At the PBEsol ΔSCF on r2SCAN+rVV10 geometries level, a surface O atom (bonded to Hf, and to Hf of the adsorbate; level with the adsorbate-free surface's top heavy atom) beside the adsorbed product of the step O-H* + HfCl4 → O-HfCl3* + HCl on a-HfO2 with OH coverage of 6.7 nm⁻² (adsorption density 0.84 nm⁻²) (remark: its lab check passed, but had no case like this; one small patch, and a learned potential made the glass; the product may have lower forms) shows a binding energy Eb of the oxygen 1s level with respect to the vacuum level of the surface without adsorbates (calibrated to one measured line) of 534.80 eV and an O 1s chemical shift referenced to the substrate's own O 1s line of 0.29 eV.